* N-doped Σ19 (116)[1-10] symmetric tilt grain boundary of bcc W, interstitial solute, areal density 1.62 nm⁻²: LAK + Landauer transport (remark: the same calculation in r2SCAN missed its lab check on pure metals' clean boundaries; may not be converged) excess specific resistance relative to the clean boundary -0.25 fΩ m², specific resistance 1.32 fΩ m², mean electron reflectivity 50.6 %, Landauer conductance per unit area 0.3824 ×10¹⁵ S/m²